Calculated properties

PET-OMAD-S (machine-learned potential) run on LiZrRuBi [No. 216] finished: ΔH_f = -0.38 eV/atom
DFT (r2SCAN) run on 2H-carborundum [No. 186], +1.6% uniaxial strain along [1-100], other dimensions held finished: strain energy = 4.261 meV/atom, axial stress under uniaxial loading (tensile positive) = 8.285 GPa
DD-r2SCANH run on Ti3Si4C7 [No. 160] finished: calculated band gap E_g = 1.47 eV
DFT-PBEsol run on ScIrSn [No. 216] finished: lowest zone-center optical phonon frequency (negative if imaginary) = 135.9 cm^-1, electron-phonon coupling constant λ = 1.301, electron mean free path λ (300 K) = 2.145 nm
DFT-PBEsol run on NaTaN2 [R-3m], at 5 GPa finished: volume per atom = 11.4 Å³/atom
PET-OMAD-S (machine-learned potential) run on AgHg2AlSe4 [No. 121] finished: elastic tensor component C44 = 22.45 GPa, polycrystalline Poisson's ratio ν (Hill average) = 0.366, speed of sound (longitudinal, polycrystalline) = 3.351 km/s, aggregate shear-wave velocity V_S = 1.542 km/s, Debye characteristic temperature from elastic data = 173.8 K
HSE12 run on Lu2SSe2 [No. 71] finished: calculated band gap E_g = 2.08 eV
hybrid DFT (HSE06) run on SrCaC4N4S4 [No. 5] finished: volume per atom = 18.8 Å³/atom
HSE12 run on Cd4SnGeO8 [C2/m], +0.5% biaxial strain in the (010) plane finished: volume per atom = 13.3 Å³/atom
r2SCAN+rVV10 run on VInSbF6 [P3], -1% biaxial strain in the (0001) plane finished: calculated band gap E_g = 1.29 eV
hybrid DFT (HSE06) run on Hg3Se2Te [No. 44], on the lattice of Cd3Se2Te finished: calculated band gap E_g = 0.00 eV
DFT-PBEsol run on ordered In0.2Ga0.8P [No. 82] finished: aggregate shear-wave velocity V_S = 3.324 km/s, Debye characteristic temperature from elastic data = 397.9 K
DFT-PBEsol run on InNiSe2 [No. 187] finished: volume per atom = 21.1 Å³/atom
GFN1-xTB (tight binding) run on rhombohedral graphite (C) [R-3m] finished: energy difference ΔE relative to the diamond-type (A4) structure = 212.2 meV/atom
HSE06+D3(BJ) run on SiSTe [R-3m], +1.5% biaxial strain in the (0001) plane finished: lowest zone-center optical phonon frequency (negative if imaginary) = 31.57 cm^-1
DFT-PBEsol run on Sr3CaN2Br2 [No. 166] finished: bulk modulus = 56 GPa
DFT (r2SCAN) run on NbW3Si8 [No. 47] finished: ΔH_f = -0.34 eV/atom
CAM-B3LYP run on Cs2Na3LiAsP [No. 6] finished: highest phonon frequency at q = 0 for the cell used in the calculation = 311.5 cm^-1, ΔE_mix vs. Pm Cs2Na3LiAs2 and Pm Cs2Na3LiP2 = 2.740 meV/atom
DFT (r2SCAN) run on Co3PdSi4 [R3] finished: density ρ = 7.220 g/cc, ⟨d_NN⟩ = 2.328 Å, lattice parameter along the a axis = 6.323 Å, lattice parameter c = 7.882 Å, avg. NN distance at the Pd site (13 neighbors) = 2.598 Å
r2SCAN+SOC run on VGa [No. 63], +1.5% biaxial strain in the (001) plane finished: mean density of states in a window of roughly ±0.2 eV centred on E_F = 0.509 states/eV per atom, mean Fermi velocity ⟨v_F⟩ = 2.948 10⁵ m/s, strain energy = 4.049 meV/atom, average of the two in-plane principal stresses (tension taken as positive) = 2.965 GPa
r2SCAN+D3(BJ) run on NaAlSbH [P63mc] finished: calculated band gap E_g = 2.00 eV
r2SCAN+D4 run on RbAg3Te2 [No. 164] finished: lowest zone-center optical phonon frequency (negative if imaginary) = 32.81 cm^-1, direction-averaged optical dielectric constant = 5.352, long-wavelength refractive index n_∞ averaged over polarisation directions = 2.313, birefringence (n_e − n_o) = -0.131
DFT-PBEsol run on Rb2K2BeAsP [No. 160] finished: volume per atom = 34.4 Å³/atom
DFT (r2SCAN) run on V2CuRuNi2Ga2 [No. 21] finished: volume per atom = 12.5 Å³/atom
DFT-PBEsol run on MgY2GeO6 [No. 148] finished: ΔH_f = -2.92 eV/atom
DFT (r2SCAN) run on radium telluride [No. 225] finished: lattice parameter along the a axis = 7.265 Å, density ρ = 6.126 g/cc, ⟨d_NN⟩ = 3.632 Å
DFT (r2SCAN) run on ordered Mg0.5Hg0.5Se [No. 166] finished: ΔH_f = -0.78 eV/atom
vdW-DF-cx run on C4Nb7Mo [No. 156] (remark: doubtful: it includes the strain energy of another functional's geometry) finished: ΔE_mix vs. P-3m1 CMo2 and P-3m1 CNb2 = -9.824 meV/atom
DFT-PBEsol run on caesium nitrite [No. 38] finished: conduction-band effective mass = 2.46 m0
GFN1-xTB (tight binding) run on InGa2P3 [No. 119], +3% biaxial strain in the (001) plane finished: strain energy = 12.18 meV/atom, average of the two in-plane principal stresses (tension taken as positive) = 2.689 GPa
GAM run on Ag3BiSe4 [C2/m] finished: calculated band gap E_g = 0.00 eV
DFT (LDA) run on Ba2CuO3 [No. 71], +1% uniaxial strain along [001] finished: mean density of states in a window of roughly ±0.2 eV centred on E_F = 0.120 states/eV per atom